DFT results

compound  case  theory  remark  result
elementary step Ta(CH3)2* + * → Ta(CH3)* + CH3* on Al-terminated Al3Ta(110)  -  rev-vdW-DF2  this method puts whole depositions too far uphill  surface reaction energy ΔE, each adsorbate in its own cell 0.53 eV
gas-phase dissociative electron attachment e⁻ + Al(vinyl)Cl2 → AlCl2 + C2H3⁻  -  B2GP-PLYP-D3(BJ)//ωB97X-D3(BJ)  not checked against measurements  0 K thermochemical threshold energy 3.32 eV
RhCl* on Cl-precovered Rh(211), 3.7 Cl nm⁻²  1.07 nm² of surface per periodic cell  r²SCAN+rVV10//rev-vdW-DF2  the same calculation in rev-vdW-DF2 missed its lab check on clean surfaces; the slab's lower magnetic state isn't used  ΔEf (vs. Rh(s), HCl(g), H2(g)) -1.00 eV; ΔE_ads relative to the clean surface (positive = weaker adsorption) 0.38 eV
wurtzite GaN with 50% Sc on the cation sublattice, the Sc atoms occupying only every other basal plane  fully relaxed Ga24Sc24N48 supercell  r²SCAN+rVV10  not checked against measurements  static dielectric tensor component ε11 = ε22 at constant strain (3 ∥ c) 11.67; static relative permittivity εr along c at constant strain 13.23